Q: What does r²SCAN+rVV10 give for Hg₃MoN₄ [Pmn2₁]?
A: The directionally averaged hole effective mass (harmonic mean) is 1.208 m_e.

Task: estimate the GFN1-xTB (tight binding) result for PbSi4C5 [I-4].
Answer: directionally averaged hole effective mass (harmonic mean) 0.948 m_e

Q: What does LAK give for LaAlWO₆ [P312] (remark: doubtful)?
A: The directionally averaged hole effective mass (harmonic mean) is 1.679 m_e.

Q: What does PBEsol give for Sc₂ZnGeO₆ [R-3] (remark: doubtful)?
A: The directionally averaged hole effective mass (harmonic mean) is 3.543 m_e.

Task: estimate the PBEsol result for Tl₂CdZnF₆ [Fm-3m] (remark: doubtful).
Answer: directionally averaged hole effective mass (harmonic mean) 1.447 m_e

Task: estimate the r²SCAN+D3(BJ)-ATM result for Zn₂SnSe₄ [I-4].
Answer: directionally averaged hole effective mass (harmonic mean) 0.314 m_e

Q: What does vdW-DF3-opt1 give for NbPtGa [F-43m] (remark: doubtful)?
A: The directionally averaged hole effective mass (harmonic mean) is 0.162 m_e.

Q: What does SCAN+rVV10 give for AgAuAl₂O₄ [P-3m1] (periodic 2/2 multilayer)?
A: The directionally averaged hole effective mass (harmonic mean) is 0.836 m_e.

Q: What does rVV10 give for TiZrS₃Se [Cm] (remark: doubtful: the gap is so narrow that the bands may be inverted)?
A: The directionally averaged hole effective mass (harmonic mean) is 0.262 m_e.

Q: What does PBEsol+D3 give for CdIn₂SnO₆ [R-3] (remark: doubtful)?
A: The directionally averaged hole effective mass (harmonic mean) is 1.780 m_e.

Q: What does HSE06 give for LiGaSe₂ [P-4m2] (remark: doubtful)?
A: The directionally averaged hole effective mass (harmonic mean) is 0.508 m_e.

Task: estimate the LDA result for ordered Ba₀.₂₅Sr₀.₇₅S [P4/mmm].
Answer: directionally averaged hole effective mass (harmonic mean) 0.494 m_e, Voigt–Reuss–Hill shear modulus 33.51 GPa, E_VRH 83.78 GPa, C11 97.71 GPa and C12 50.93 GPa

Q: What does PBEsol give for Pb₃MgS₄ [Amm2]?
A: The directionally averaged hole effective mass (harmonic mean) is 0.218 m_e.

Task: estimate the r²SCAN result for Hf2TiSiC4 [P3m1].
Answer: directionally averaged hole effective mass (harmonic mean) 3.031 m_e

Q: What does SCAN give for BeCd3S2Te2 [R3m]?
A: The directionally averaged hole effective mass (harmonic mean) is 0.281 m_e.

Task: estimate the PBEsol+D3(BJ) result for SrAgI₂Br [C2].
Answer: directionally averaged hole effective mass (harmonic mean) 1.601 m_e

Task: estimate the LDA result for Rb₂Ca₂H₄ClF [I4/mmm].
Answer: directionally averaged hole effective mass (harmonic mean) 0.641 m_e

Task: estimate the PBEsol result for CsBaSb [P4/nmm].
Answer: directionally averaged hole effective mass (harmonic mean) 0.835 m_e, Voigt–Reuss–Hill shear modulus 5.03 GPa, E_VRH 13.34 GPa, C11 22.30 GPa and C12 3.41 GPa

Q: What does r²SCAN give for Cd₃Hg₂Zn₂S₇ [R3m]?
A: The directionally averaged hole effective mass (harmonic mean) is 0.354 m_e.

Task: estimate the revTPSS result for Ba₃In₂O₅Se [P4/mmm].
Answer: directionally averaged hole effective mass (harmonic mean) 0.754 m_e

Q: What does r²SCAN give for HgAsP [R3m]?
A: The directionally averaged hole effective mass (harmonic mean) is 0.325 m_e, the Voigt–Reuss–Hill shear modulus is 13.17 GPa, the E_VRH is 33.50 GPa, the C11 is 95.74 GPa and the C12 is 19.97 GPa.

Task: estimate the r²SCAN+SOC result for Zn3Se2Te [P3m1].
Answer: directionally averaged hole effective mass (harmonic mean) 0.268 m_e

Q: What does LDA give for Al₈PAs₃Sb₄ [R3m]?
A: The directionally averaged hole effective mass (harmonic mean) is 0.260 m_e.

Q: What does HLE17 give for CaMgSi [F-43m]?
A: The directionally averaged hole effective mass (harmonic mean) is 1.298 m_e.

Task: estimate the PBEsol+D3 result for Ba₂SiF₈ [C2/m] (remark: doubtful).
Answer: directionally averaged hole effective mass (harmonic mean) 2.485 m_e

Q: What does TM give for CdIn₂GeO₆ [R-3]?
A: The directionally averaged hole effective mass (harmonic mean) is 1.665 m_e.

Q: What does WC give for Ca2LaNbO6 [R-3]?
A: The directionally averaged hole effective mass (harmonic mean) is 2.761 m_e.

Task: estimate the PBEsol result for FrNa₂AsO₄ [I-42m] (remark: doubtful).
Answer: directionally averaged hole effective mass (harmonic mean) 1.333 m_e

Task: estimate the optB86b-vdW result for MgPb2SnTe3S [Pm].
Answer: directionally averaged hole effective mass (harmonic mean) 0.127 m_e

Task: estimate the r²SCAN result for KInF2Cl2 [P4/mmm].
Answer: directionally averaged hole effective mass (harmonic mean) 0.861 m_e and median optical transition energy E_med 10.76 eV

Task: estimate the EV93 result for YAgSe₂ [C2].
Answer: directionally averaged hole effective mass (harmonic mean) 0.545 m_e

Task: estimate the PBEsol+D3(BJ) result for CsKAg2Te2 [P-3m1].
Answer: directionally averaged hole effective mass (harmonic mean) 0.139 m_e